DFT results

We ran transition-state theory on optB88-vdW//r2SCAN+rVV10 (no better than guessing on published processes) on the initial uptake of MoO2Cl2 after the inhibitor 3-hexyne (100 Pa; a full layer wherever it stays) on uncovered Mo(110) compared with a NH2/NH3 (3:1)-terminated AlN(0001) surface, one group per top Al atom (p_precursor = 10 Pa) (remark: r2SCAN+rVV10 missed its lab check on sticking probabilities; first steps on ideal surfaces, not a film's selectivity; the limits are for a further step that takes 1 s or no time; this approach missed its lab check on selectivity; uptake on AlN is rough; uptake on Mo(110) is rough) and found that its lower limit of log10 of the uptake rate on Mo(110) over that on AlN (250 °C) is -2.2, its lower limit of log10 of the uptake rate on Mo(110) over that on AlN (400 °C) is -1.5, its lower limit of log10 of the uptake rate on Mo(110) over that on AlN (550 °C) is -1.2, its upper limit of log10 of the uptake rate on Mo(110) over that on AlN (250 °C) is 0.7, its upper limit of log10 of the uptake rate on Mo(110) over that on AlN (400 °C) is 0.8 and its upper limit of log10 of the uptake rate on Mo(110) over that on AlN (550 °C) is 0.6.
We ran r2SCAN meta-GGA on interstitial F in amorphous InGaZnO4 of low density (5.53 g/cm³) (at a site where it rests at charge -1 as a fluoride ion, with F bonded to Zn at 2.13 Å, In at 2.16 Å, In at 2.38 Å, Fermi level at the conduction band minimum, against ½F2) (remark: a learned potential made the glass; not checked against measurements; one site in one model) and found that its formation energy (charge -1) is -3.28 eV.
We ran optB88-vdW//rev-vdW-DF2 on SiH3N(CH3)2(ads) → N(CH3)2(ads) + SiH3(ads) on CoSi2(111) with Si termination (remark: not checked against measurements) and found that its reaction energy (each species adsorbed separately) is -0.43 eV.
We ran LC-ωPBE-D3(BJ)/SMD//B3LYP-D4 on Si–C bond cleavage in the SiC or SiCO cluster model Si(CH2SiH3)F2-CH2SiH3 by HF2⁻ in aqueous solution (extra explicit waters: 3, etchant: 1 M, mechanism: associative) (remark: this method missed its lab check) and found that its Gibbs energy of the reactant complex relative to the separated reactants (25 °C) is 31.7 kJ/mol, its Gibbs energy of the first transition state relative to the separated reactants (Si-F forms, 25 °C) is 50.1 kJ/mol, its Gibbs energy of the intermediate relative to the separated reactants (adduct, 25 °C) is 33.0 kJ/mol, its Gibbs energy of the second transition state relative to the separated reactants (Si-C breaks and H transfer, 25 °C) is 145.9 kJ/mol and its Gibbs energy of the product complex relative to the separated reactants (25 °C) is -77.5 kJ/mol.
When the initial uptake of Ge2H6 with no inhibitor on bare Si(100), with buckled dimers (p(2×2)) versus amorphous Si3N4 with 4.3 NH2 and 4.3 NH per nm² (p_precursor = 10 Pa) is calculated with transition-state theory on HSE06-D3(BJ)//r2SCAN+rVV10 (no better than guessing on published processes) (remark: r2SCAN+rVV10 missed its lab check on sticking probabilities; first steps on ideal surfaces, not a film's selectivity; one patch of a glass that a learned potential made; the limits are for a further step that takes 1 s or no time; the slab has a lower form; this approach missed its lab check on selectivity), the lower limit of log10 of the uptake rate on bare Si over that on Si3N4 (400 °C) is 4.6, the lower limit of log10 of the uptake rate on bare Si over that on Si3N4 (500 °C) is 4.3, the lower limit of log10 of the uptake rate on bare Si over that on Si3N4 (600 °C) is 3.2, the upper limit of log10 of the uptake rate on bare Si over that on Si3N4 (400 °C) is 10.1, the upper limit of log10 of the uptake rate on bare Si over that on Si3N4 (500 °C) is 9.2 and the upper limit of log10 of the uptake rate on bare Si over that on Si3N4 (600 °C) is 7.6.
When electron-impact ion-pair formation from gas-phase TaCl3I giving TaCl2I⁺ and Cl⁻ is calculated with PBE0-D3(BJ)//ωB97X-D3(BJ) (remark: not checked against measurements), the thermochemical threshold energy at 0 K is 8.25 eV.
We ran optB88-vdW//r2SCAN+rVV10 on the reaction Ru(tmm)(CO)2* + H2 → RuH(CO)2(tmm·H)* (and then RuC6H8O2 leaves to the gas) on AlN(0001), with NH2 on three in four of the top Al atoms and NH3 on the rest, carrying the product of Ru(tmm)(CO)3 → Ru(tmm)(CO)2* + CO (supercell area of 1.00 nm²) (remark: not checked against measurements; the polar slab has an unscreened field; the precursor's own reaction is doubtful; the saddle may be that of another motion) and found that its activation barrier (from the adsorbed state) is 0.80 eV and its transition-state energy (relative to the separated reactants) is 0.68 eV.
We ran r2SCAN+rVV10 on HNMe2 adsorbed on hydroxylated monoclinic ZrO2(-111), with 4.5 bridging OH per nm² (molecular adsorbate, areal density 0.75 nm⁻²) and found that its shortest bond from adsorbate N to surface Zr is 2.46 Å and its largest change in C-N bond length on adsorption is 0.019 Å.
We ran a collision-limit estimate on CCSD(T)//PBE0-D3(BJ) on the gas-phase reaction ZnCl(NMe2) → Zn(NMe2) + Cl (remark: not checked against measurements) and found that its log10 of an upper bound on the high-pressure rate constant in s⁻¹ (200 °C) is -32.6, its log10 of an upper bound on the high-pressure rate constant in s⁻¹ (300 °C) is -23.9 and its log10 of an upper bound on the high-pressure rate constant in s⁻¹ (400 °C) is -17.8.
When SiCl4 adsorbed on amorphous Al2O3 surface with an OH density of 7.2 nm⁻² (supercell area of 1.11 nm²) is calculated with transition-state theory on ωB97M-V//r2SCAN+rVV10 (remark: not checked against measurements; includes a surface proton's move; one patch of a glass that a learned potential made; the slab has a lower form), the Arrhenius activation energy of molecular desorption (250 °C) is 0.84 eV, the log10 of the rate constant of molecular desorption in s⁻¹ (150 °C) is 6.9, the log10 of the rate constant of molecular desorption in s⁻¹ (250 °C) is 8.9, the log10 of the rate constant of molecular desorption in s⁻¹ (350 °C) is 10.1 and the log10 of the rate constant of molecular desorption in s⁻¹ (450 °C) is 11.1.
When monoclinic HfO2, space group P21/c (lattice-matched to the polar phase's (101) plane under +2% biaxial strain, in its own preferred orientation by energy) is calculated with r2SCAN meta-GGA (remark: not checked against measurements), the energy relative to the polar Pca21 film is 14.8 meV per formula unit.
When adsorbed Pt cluster of size n = 2 on an isolated MoS2 monolayer with a 1/16 fraction of S vacancies in its top S plane (most stable configuration found, no reaction with the surface) is calculated with r2SCAN+rVV10 (remark: this method missed its lab check; a much lower form may have been missed; the flat form isn't level), the energy per atom relative to the bulk metal is 1.48 eV and the binding energy per atom against free atoms (positive if bound) is 4.63 eV.
We ran r2SCAN meta-GGA on the substitutional-interstitial Rh-O pair (Rh on the Cu site) in Cu in Fm-3m (108-site supercell, pair separation 4.06 Å, 1 common host neighbor, O coordinated by 6 Cu) and found that its change in the relaxation volume on pairing is 0.0 Å³, its largest displacement of a host atom is 0.21 Å, its Bader charge of Rh is -0.43 e, its shortest Rh-Cu distance is 2.51 Å, its displacement of Rh off the lattice site is 0.05 Å and its Bader charge of O is -1.14 e.
When the breaking of the Si-O bond by H2O attack on Si(CH3)3-OSiH3 (a molecular model of low-k organosilicate) in aqueous media (3 additional explicit water molecules, pure water, direct pathway without an adduct) is calculated with ωB97M-V/SMD//B3LYP-D4 (remark: this method missed its lab check), the electronic energy of the reactant complex relative to the separated reactants is -22.3 kJ/mol, the electronic energy of the transition state relative to the separated reactants (Si-O forms, Si-O breaks and 4 H transfers) is 104.2 kJ/mol and the electronic energy of the product complex relative to the separated reactants is -13.2 kJ/mol.
When the aqueous conversion of [Cu(C3H6NO2)(H2O)4]⁺ (octahedral, doublet, ligand bound by 1 amine N and 1 carboxyl O) to [Cu(C3H6NO2)(H2O)3]⁺ (square pyramidal, doublet, ligand bound by 1 amine N and 1 carboxyl O) (balanced by liquid water; ligand, in any protonation state: L-alaninate) is calculated with LC-ωPBE-D3(BJ)/SMD//B3LYP-D4 with no outer waters (remark: not checked against measurements), the standard Gibbs energy change at 25 °C is -4.5 kJ/mol.
We ran r2SCAN meta-GGA on a Zn atom (neighbours O at 1.97, 1.99, 2.00 and 2.05 Å; nearest metal Zn at 2.96 Å; 3.71 Å from the defect) at an O vacancy (charge +2; the missing O was bonded to 3 In and 1 Zn; nearest metals Zn at 1.7 Å, In at 2.6 Å, In at 2.7 Å, In at 2.8 Å and Zn at 3.2 Å) in amorphous In-Zn oxide (In:Zn = 1:3) (remark: not checked against measurements; a learned potential made the glass; includes a lasting rearrangement of the glass; without the cell's charged background, about 0.2 eV higher per unit of positive charge; with the core hole its sign may differ) and found that its initial-state Zn 1s binding-energy shift (relative to its element's mean in the defect-free film) is 0.19 eV and its initial-state Zn 1s binding-energy shift (relative to the same atom without the defect) is 0.33 eV.